Simulation summary

Conduction electrons in Bi₂PdO₄ in P4/ncc was studied in r²SCAN + SOC (remark: The undoped crystal's own electrons and holes change the coefficient by 10 μV/K or more up to 10¹⁹ per cm³ at 300 K, up to 10²⁰ at 600 K and up to 10²⁰ at 900 K, and the second set's often at heavier doping and lower temperature too. Those values, of which some even have their sign reversed, hang on the gap, and on giving electrons and holes the same relaxation time. r2SCAN usually makes a gap too narrow. HSE06 gives these bands a gap of 1.43 eV), where its thermoelectric power at 300 K and a carrier density of 1e+18 cm⁻³ equals -175 μV K⁻¹, its thermoelectric power at 300 K and a carrier density of 1e+19 cm⁻³ equals -312 μV K⁻¹, its thermoelectric power at 300 K and a carrier density of 1e+20 cm⁻³ equals -144 μV K⁻¹ and its thermoelectric power at 300 K and a carrier density of 1e+21 cm⁻³ equals -40 μV K⁻¹.